Computed values

Compound, Functional, Minimum adsorbate–surface O–Ni distance [Å], r(O–C) within the adsorbate [Å], r(C–H) within the adsorbate [Å]
HCOO on Ni(111), rev-vdW-DF2, 1.94, 1.27, 1.11